Simulation summary

Task: estimate the r²SCAN+rVV10 result for cubic perovskite NdAlO3 [Pm-3m].
Answer: highest spin moment of any atom 2.718 Bohr magnetons

Task: estimate the r²SCAN+rVV10 result for orthorhombic FeNi₂Pt [Pmmm].
Answer: magnetic moment per atom 1.24 μ_B/atom

Task: estimate the PBEsol result for NbCu [P63/mmc].
Answer: average vF 2.843 10⁵ m/s

Experiment gives SiO2 (amorphous) an electron mass of 0.5 m_e (film, tunnelling effective mass, thermally grown thin oxide, Fowler-Nordheim tunnelling).
Q: What does TPSS give for SiO2 [P6222]?
A: The average electron effective mass is 0.51 m_0.